DFT results

At the r²SCAN level, ZnO [Cmmm] shows a shallow-donor binding energy in the hydrogenic effective-mass approximation of 8.2 meV, an orbit radius of a donor electron in the hydrogenic model of 43.6 angstrom and an ε_static (point-charge screening) of 20.7. According to HSE, orthorhombic TiGdO₃ has a theoretical band gap of 2.06 eV. At the r²SCAN level, Be4AlSi2C4N [P3m1] shows a net spin moment of 0.00 μB/atom. At the HSE level, TaMoO4 [P-421m] shows an E_f of -2.42 eV/atom. According to r²SCAN+rVV10, CsIr4Ge3 [P4/mmm] has an E_f of -0.16 eV/atom. According to HSE, Mn₂Y₂Ca₂O₉ [P321] (remark: the magnetic order is undecided) has a net spin moment of 0.00 μB/atom. At the HSE level, KBeN [Cmce] shows a theoretical band gap of 2.64 eV. According to r²SCAN+rVV10, Lu5GaTe4 [C2/m] has an E_f of -1.25 eV/atom. At the r²SCAN level, the (210) surface of Sr2RhH6 [Fm-3m] shows a WF of 2.32 eV. According to r²SCAN, Ag3Ga2Te5 [C2] has a net spin moment of 0.00 μB/atom. According to r²SCAN, pentaniobium trisilicide [I4/mcm] has a bulk elastic modulus of 201 GPa. According to HSE, Al₂SbAsO₈ [P2] has a theoretical band gap of 4.35 eV.